DFT results

formula	space group	theory	result
BaAu₂Al₃	C2/m	DFT (r2SCAN)	ħω_p 3.79 eV; Fermi velocity vF (rms) 5.61 ×10⁵ m/s; ρλ 20.9 ×10⁻¹⁶ Ω m²; lowest free-carrier plasma energy 2.59 eV; ħω_p (max) 5.13 eV; ρλ along the most favorable axis 12.7 ×10⁻¹⁶ Ω m²
Pt₆ZnIn	P4/mmm	DFT (r2SCAN)	average Pt Bader charge -0.33 e; average Zn Bader charge 0.81 e; average In Bader charge 1.15 e
PbPdPaSe3	P21/m	r²SCAN+rVV10	average Pb Bader charge 0.88 e; average Pd Bader charge -0.19 e; average Pa Bader charge 2.04 e; average Se Bader charge -0.91 e
V12CrSi3	Pmmm	DFT (r2SCAN)	V 3d electron count per atom (filled states) 4.0; vanadium 3d band centre (filled states only, Fermi level at zero) -1.58 eV; Cr 3d electron count per atom (filled states) 5.2; chromium 3d band centre (filled states only, Fermi level at zero) -1.77 eV; Si 3p electron count per atom (filled states) 3.2; silicon 3p band centre (filled states only, Fermi level at zero) -3.60 eV
RbScPuCl6	P-31c	r²SCAN+rVV10	V/N 31.9 Å^3/atom
LiMnP2O7	C2	r²SCAN+U	electron DOS mass mde 2.7 m_e; effective density of states at the conduction band edge at 300 K 1.1e+20 per cm³; splitting between the lowest CB and the next like-spin CB 2.53 eV; hole eff. mass 6.4 m_e; density of states effective mass of holes 8.8 m_e; valence-band effective DOS at 300 K 6.5e+20 per cm³
La₂PtCu	Amm2	DFT (r2SCAN)	La 5d electron count per atom (filled states) 2.2; lanthanum 5d band centre (filled states only, Fermi level at zero) -2.16 eV; La 4f electron count per atom (filled states) 0.2; lanthanum 4f band centre (filled states only, Fermi level at zero) -2.10 eV; Pt 5d electron count per atom (filled states) 8.9; platinum 5d band centre (filled states only, Fermi level at zero) -3.45 eV
AgPd₂Te₃	P3̄m1	DFT (r2SCAN)	formation energy -0.27 eV/atom